Q: What does rev-vdW-DF2 give for Rh in place of one Si atom in the top plane of the Ni/Si-terminated NiSi(010) surface (axes b < a < c) (remark: this method missed its lab check on pure metals)?
A: The Rh_Si defect formation energy with chemical potentials from solid Rh and solid Si is 1.11 eV and the ΔE$_{seg}$ (this site minus the equivalent site at 5.0 Å depth) is -0.82 eV.